{"formula": "Na2ThSb2", "sg": "P-3m1, No. 164", "case": "under +2.25% shear between [1-100] and [11-20]", "xc": "HISS", "reciprocal of the direction-averaged inverse hole effective mass [m₀]": 0.317}
{"formula": "Ba2AuCuAs2", "sg": "P-6m2, No. 187", "case": "at 6 gigapascals", "xc": "PBEsol", "volume [Å³/atom]": 23.4}